First-principles data

Q: What does r2SCAN+rVV10 give for InSmBa₃S₆ in R3̄c, No. 167?
A: The electric field gradient (EFG) Vzz at barium nuclei is 4.63 ×10²¹ V/m², the EFG asymmetry (Ba) is 0.09, the Ba NQCC (absolute value) is 26.4 MHz, the highest Ba NQR frequency is 13.2 MHz, the electric field gradient (EFG) Vzz at indium nuclei is -1.62 ×10²¹ V/m² and the EFG asymmetry (In) is 0.00.

Q: What does r2SCAN give for TaSr₂CsO₅ in Immm, No. 71?
A: The electric field gradient (EFG) Vzz at cesium nuclei is 20.8 ×10²¹ V/m², the EFG asymmetry (Cs) is 0.41, the Cs NQCC (absolute value) is 1.73 MHz, the highest Cs NQR frequency is 0.364 MHz, the electric field gradient (EFG) Vzz at strontium nuclei is 5.12 ×10²¹ V/m² and the EFG asymmetry (Sr) is 0.19.

Q: What does r2SCAN+rVV10 shifted to the HSE06 gap give for CsRbPbS2 in C2/m?
A: The refractive index (589 nm, 6° from c) is 2.11, the refractive index at 589 nm nearly normal to the bc plane is 2.25 and the refractive index nb at 589 nm is 2.47.

Task: estimate the r2SCAN result for Ca2Au7Ga2 in C2/m.
Answer: absorption cross section per particle volume (C_abs/V) for a small sphere immersed in water, 400 to 700 nm 28 μm²/μm³ and absorption cross section per particle volume (C_abs/V) for a small sphere immersed in water, 700 to 1350 nm 3.9 μm²/μm³

Task: estimate the r2SCAN result for Cs2ZnSn in Cmcm.
Answer: Sn 5p orbital occupancy per atom 4.0 and normalized first moment of the occupied Sn 5p projected density of states about the VBM -1.08 eV

Q: What does r2SCAN+rVV10 give for NaFrBr₂ in P4/nmm, No. 129?
A: The electron DOS mass mde is 0.33 m₀, the effective density of states at the conduction band edge at room temperature is 4.8e+18 cm^-3, the energy separation to the next conduction band is 1.14 eV, the hole effective mass is 1.7 m₀, the effective hole mass for density of states calculations is 10 m₀ and the NV (300 K) is 8e+20 cm^-3.

Q: What does r2SCAN give for Ni₄ZrHf₂Ge₄ in Immm, No. 71?
A: The D(EF) is 0.27 per eV per atom.

Q: What does r2SCAN give for CrYbSb₃ in Pbcm, No. 57?
A: The D(EF) is 0.44 per eV per atom.

Task: estimate the HSE06 result for MnCuS₂ in I4̄2d, No. 122.
Answer: computed band gap Eg 0.00 eV

Q: What does r2SCAN give for La2ScSn2 in P4/mbm?
A: The D(EF) is 0.56 per eV per atom.

Q: What does HSE06 give for nickel arsenide sulfide in P2₁3, No. 198?
A: The size of the largest magnetic moment inside any nickel atomic sphere is 1.05 μB.

Task: estimate the r2SCAN+U result for Ba2NiPoO6 in C2/m.
Answer: electron DOS mass mde 0.58 m₀, effective density of states at the conduction band edge at room temperature 1.1e+19 cm^-3, CB1–CB2 separation within the CBM spin channel 0.63 eV, hole effective mass 2.2 m₀, effective hole mass for density of states calculations 3.8 m₀ and NV (300 K) 1.9e+20 cm^-3

Q: What does r2SCAN give for Cu₈HfMg₃ in P3m1, No. 156?
A: The electric field gradient (EFG) Vzz at hafnium nuclei is -5.47 ×10²¹ V/m², the EFG asymmetry (Hf) is 0.00, the Hf NQCC (absolute value) is 445 MHz and the highest Hf NQR frequency is 95.4 MHz.

Q: What does r2SCAN give for AuKCs₂F₆ in Fm3̄m, No. 225?
A: The electric field gradient (EFG) Vzz at cesium nuclei is 0.00 ×10²¹ V/m², the electric field gradient (EFG) Vzz at potassium nuclei is 0.016 ×10²¹ V/m², the EFG asymmetry (K) is 0.00, the K NQCC (absolute value) is 0.023 MHz, the highest K NQR frequency is 0.012 MHz and the electric field gradient (EFG) Vzz at gold nuclei is 0.00 ×10²¹ V/m².

Q: What does r2SCAN give for CsNa(ClO3)2 in C2/c?
A: The formation energy relative to the convex hull is 135 meV atom⁻¹, the cohesion energy is 2.89 eV/atom and the crystallographic density Dx is 2.82 g cm⁻³.

Q: What does r2SCAN give for Rb₂POF₅ in I4mm, No. 107?
A: The Eg (r2SCAN, no SOC) is 5.58 eV.

Task: estimate the r2SCAN result for ReTlF₆ in R3̄m, No. 166.
Answer: hole effective mass in the ab plane 6.9 m₀ and hole mass parallel to the c-axis 14 m₀

Q: What does r2SCAN shifted to the HSE06 gap give for PuLi₂Rb₂O₄ in C2/m, No. 12?
A: The direct absorption edge (α = 1 μm⁻¹) is 3.65 eV, the computed onset–gap separation (E_onset − E_gap) is 0.16 eV, the direct absorption edge (α = 10 μm⁻¹) is 4.98 eV, the direct absorption coefficient at 589 nm is 0.00 per μm and the theoretical maximum power conversion efficiency of a 0.5 μm thick solar cell from direct absorption is 0.4 %.

Task: estimate the r2SCAN+rVV10 result for SrCaSn2As2 in P4mm.
Answer: elastic stiffness C11 77.1 GPa, elastic stiffness C12 51.3 GPa, elastic stiffness C13 11.8 GPa, elastic stiffness C33 111 GPa, elastic stiffness C44 19.7 GPa and elastic stiffness C66 48.1 GPa

Task: estimate the r2SCAN result for AlCuCa₂ in Amm2, No. 38.
Answer: elastic stiffness C11 59.0 GPa, elastic stiffness C12 30.9 GPa, elastic stiffness C13 24.7 GPa, elastic stiffness C22 38.0 GPa, elastic stiffness C23 34.4 GPa and elastic stiffness C33 55.7 GPa

Q: What does r2SCAN give for Cs₄B₂O₅ in Cm, No. 8?
A: The effective mass of electrons is 0.57 m₀.

Q: What does r2SCAN give for Ga₅PtLa₂ in Cmcm, No. 63?
A: The atomic volume is 21.5 Å³/atom.

Task: estimate the r2SCAN result for Al₂BeSe₄ in I4̄, No. 82.
Answer: hole effective mass in the ab plane 0.76 m₀ and hole mass parallel to the c-axis 1.3 m₀

Q: What does r2SCAN give for Cu₅Rh₆Sb in Cmmm, No. 65?
A: The ρλ along the worst axis is 12.0 ×10⁻¹⁶ Ω m² and the degree of spin polarization of the current is 37 %.

Q: What does r2SCAN shifted to the HSE06 gap give for ZnPbP₂O₇ in P2₁/c, No. 14?
A: The direct absorption edge (α = 1 μm⁻¹) is 6.09 eV, the computed onset–gap separation (E_onset − E_gap) is 0.25 eV, the direct absorption edge (α = 10 μm⁻¹) is 6.45 eV, the direct absorption coefficient at 589 nm is 0.00 per μm and the theoretical maximum power conversion efficiency of a 0.5 μm thick solar cell from direct absorption is 0.0 %.

Q: What does r2SCAN + SOC give for BaSr2CaS4 in P2/m?
A: The r2SCAN+SOC band gap is 2.66 eV.

Q: What does r2SCAN give for Ag5Zn7 in C2/m?
A: The Bader volume averaged over Ag sites is 17.5 Å³ and the Bader volume averaged over Zn sites is 13.9 Å³.

Task: estimate the r2SCAN result for Y2RhPt3Ga4 in P-4m2.
Answer: hyperbolic bandwidth 0.00 eV and interband ε2 averaged over 800–2500 nm 38

Q: What does r2SCAN give for Sn₄Pd₈Sc₃Y in R3̄m, No. 166?
A: The Y 4d orbital occupancy per atom is 2.0, the barycentre of the filled part of the Y 4d band referenced to the Fermi energy is -2.77 eV, the Sc 3d orbital occupancy per atom is 1.7, the barycentre of the filled part of the Sc 3d band referenced to the Fermi energy is -2.65 eV, the Pd 4d orbital occupancy per atom is 9.3 and the barycentre of the filled part of the Pd 4d band referenced to the Fermi energy is -3.44 eV.

Q: What does r2SCAN give for V₂Bi₃TlO₁₀ in P1, No. 1?
A: The atomic volume is 16.2 Å³/atom.

Q: What does r2SCAN+U give for BaCu2CdF8 in I422?
A: The formation energy from the elements is -2.60 eV/atom.

Task: estimate the r2SCAN+rVV10 result for BaSrMgSbAs in Cmc21.
Answer: elastic stiffness C11 71.7 GPa, elastic stiffness C12 18.5 GPa, elastic stiffness C13 28.3 GPa, elastic stiffness C22 53.9 GPa, elastic stiffness C23 26.2 GPa and elastic stiffness C33 68.9 GPa